Simulation summary

r²SCAN gives a boron dopant on an oxygen site in OZr3 (R-3c, No. 167) (site fraction 1/8) a ΔE_sub of 5.60 eV.
r²SCAN gives AgCuMg4 (I422, No. 97) a theoretical band gap Eg of 0.00 eV.
HSE predicts that Ag4Sc5Zn(110) (P4/mmm, No. 123) (4.8 Å thick film) has a theoretical band gap Eg of 0.00 eV.
GGA-PBEsol predicts that a neutral aluminum-site vacancy (8-fold site) in AgAl3Co2 (P4/mmm, No. 123) (24-atom supercell, referenced to the pure elements) has a formation energy E_f of 3.23 eV.